transition-state theory on optB88-vdW//r2SCAN+rVV10 run on non-crystalline SiO₂ with 4.1 surface OH groups per square nanometer, reaction O-[C8H11O2Si]* + Ru(EtCp)2 → O-Ru(EtCp)* + [C8H11O2Si]EtCp (Ru(EtCp)2 = bis(ethylcyclopentadienyl)ruthenium) at a full inhibitor layer of trimethoxy(phenyl)silane (bound by SiPh(OMe)3 + H* → SiC8H11O2* + CH4O; 2.1 per nm²), less one molecule per cell,, 1.45 nm² supercell, gas pressure 10 Pa (remark: not checked against measurements; a higher saddle may lie on the way; from a constrained structure, not a true saddle; one patch of a glass that a learned potential made; the reference layer relaxed to a lower form; the slab has a lower form; with estimated vibrations) finished: log10(r_net / s⁻¹) per site at 150 °C, competing reactions neglected = -41.4, log10(r_net / s⁻¹) per site at 250 °C, competing reactions neglected = -33.6, log10(r_net / s⁻¹) per site at 350 °C, competing reactions neglected = -28.5
transition-state theory on ωB97M-V//r2SCAN+rVV10 run on amorphous Si₃N₄, surface groups: 4.3 NH₂/nm² + 4.3 NH/nm², reaction N-H* + HfCp(NMe2)3 → N-Hf(C5H5)(NMe2)2* + HNMe2 (HfCp(NMe2)3 = (cyclopentadienyl)tris(dimethylamido)hafnium) at a full inhibitor layer of benzenethiol (bound by PhSH + NH2* → C6H5S* + NH3; 3.4 per nm²), less one molecule per cell,, 1.16 nm² supercell, gas pressure 10 Pa (remark: not checked against measurements; its edge-sharing tetrahedra may be unusually reactive; one patch of a glass that a learned potential made; the slab has a lower form; with estimated vibrations) finished: log10(r_net / s⁻¹) per site at 150 °C, competing reactions neglected = -14.6, log10(r_net / s⁻¹) per site at 250 °C, competing reactions neglected = -12.8, log10(r_net / s⁻¹) per site at 350 °C, competing reactions neglected = -11.6
transition-state theory on r2SCAN+rVV10 run on bare W(110) slab, reaction HfCp2Cl2 → Hf(C5H5)2Cl* + Cl* (HfCp2Cl2 = dichlorobis(cyclopentadienyl)hafnium) at a full inhibitor layer of aniline (bound by aniline → C6H6N* + ½ H2; 2.0 per nm²), less one molecule per cell,, 1.48 nm² supercell, gas pressure 10 Pa (remark: not checked against measurements; the product can fall back, so it assumes a further step that takes 1 s; with estimated vibrations) finished: log10(r_net / s⁻¹) per site at 150 °C, competing reactions neglected = 3.4, log10(r_net / s⁻¹) per site at 250 °C, competing reactions neglected = 2.8, log10(r_net / s⁻¹) per site at 350 °C, competing reactions neglected = 1.8
transition-state theory on rev-vdW-DF2//r2SCAN+rVV10 run on non-crystalline Al₂O₃ with 7.2 surface OH groups per square nanometer, reaction O-[C3H9Si]* + Mo(MeCp)(CO)2(NO) → O-Mo(CO)2(NO)* + [C3H9Si]MeCp (Mo(MeCp)(CO)2(NO) = dicarbonyl(methylcyclopentadienyl)(nitrosyl)molybdenum) at a full inhibitor layer of (dimethylamino)trimethylsilane (bound by SiMe3(NMe2) + H* → SiC3H9* + C2H7N; 2.7 per nm²), 1.11 nm² supercell, gas pressure 10 Pa (remark: not checked against measurements; one patch of a glass that a learned potential made; the slab has a lower form; with estimated vibrations) finished: log10(r_net / s⁻¹) per site at 150 °C, competing reactions neglected = -35.7, log10(r_net / s⁻¹) per site at 250 °C, competing reactions neglected = -29.4, log10(r_net / s⁻¹) per site at 350 °C, competing reactions neglected = -25.1
transition-state theory on r2SCAN+rVV10 run on bare Ru(0001), reaction HfCl4 → HfCl3* + Cl* at a full inhibitor layer of iodoethane (bound by EtI → C2H4* + I* + ½ H2; 2.5 per nm²), 1.57 nm² cell, gas at 10 Pa (remark: not checked against measurements; an unconfirmed saddle; the inhibitors move aside, over an unknown barrier; the product can fall back, so it assumes a further step that takes 1 s; with estimated vibrations) finished: log10(r_net / s⁻¹) per site at 150 °C, competing reactions neglected = -5.9, log10(r_net / s⁻¹) per site at 250 °C, competing reactions neglected = -6.9, log10(r_net / s⁻¹) per site at 350 °C, competing reactions neglected = -7.8
transition-state theory on r2SCAN+rVV10 run on bare Cu(111) slab, reaction Ru(tmm)(CO)3 → Ru(CO)3* + tmm* (Ru(tmm)(CO)3 = tricarbonyl(trimethylenemethane)ruthenium) at a full inhibitor layer of 1-octanethiol (bound by OctSH → C8H17S* + ½ H2; 6.1 per nm²), less one molecule per cell,, 1.48 nm² supercell, gas pressure 10 Pa (remark: not checked against measurements; from a constrained structure, not a true saddle; the final products' energy is unknown; the inhibitors move aside, over an unknown barrier; with estimated vibrations) finished: log10(r_net / s⁻¹) per site at 150 °C, competing reactions neglected = -33.5, log10(r_net / s⁻¹) per site at 250 °C, competing reactions neglected = -27.2, log10(r_net / s⁻¹) per site at 350 °C, competing reactions neglected = -22.9
transition-state theory on rev-vdW-DF2//r2SCAN+rVV10 run on non-crystalline TiO₂ with 4.1 surface OH groups per square nanometer, reaction O-H* + Hf(NMe2)4 → O-Hf(NMe2)3* + HNMe2 (Hf(NMe2)4 = tetrakis(dimethylamido)hafnium) at a full inhibitor layer of aniline (bound by aniline + OH* → C6H6N* + H2O; 2.7 per nm²), 1.46 nm² supercell, gas pressure 10 Pa (remark: not checked against measurements; a surface atom is drawn up, over an unknown barrier; one patch of a glass that a learned potential made; with estimated vibrations) finished: log10(r_net / s⁻¹) per site at 150 °C, competing reactions neglected = 0.7, log10(r_net / s⁻¹) per site at 250 °C, competing reactions neglected = 1.3, log10(r_net / s⁻¹) per site at 350 °C, competing reactions neglected = 0.0
transition-state theory on optB88-vdW//r2SCAN+rVV10 run on amorphous HfO2 with 6.7 OH per nm², reaction [C2H5O]* + HfCp(NMe2)3 → NMe2* + [C2H5O]Hf(C5H5)(NMe2)2 (HfCp(NMe2)3 = (cyclopentadienyl)tris(dimethylamido)hafnium) at a full inhibitor layer of ethanol (bound by EtOH + OH* → C2H5O* + H2O; 5.9 per nm²), less one molecule per cell,, 1.19 nm² cell, gas at 10 Pa (remark: not checked against measurements; a higher saddle may lie on the way; from a constrained structure, not a true saddle; in the adsorbed product the ligand only bridges to the surface; one patch of a glass that a learned potential made; other bonds change too; the constraint may raise the top; the separated products may be too high; with estimated vibrations) finished: log10(r_net / s⁻¹) per site at 150 °C, competing reactions neglected = -31.0, log10(r_net / s⁻¹) per site at 250 °C, competing reactions neglected = -26.4, log10(r_net / s⁻¹) per site at 350 °C, competing reactions neglected = -23.3